DFT results

PW91 gives an Al-for-Hg substitution (AlHg) in ordered Hg0.5Zn0.5Se (R3m) (-1% (0001) biaxial strain ({111} of the parent cubic lattice), 1 out of 7 replaced) (remark: doubtful) a substitution energy E_sub of -1.00 eV.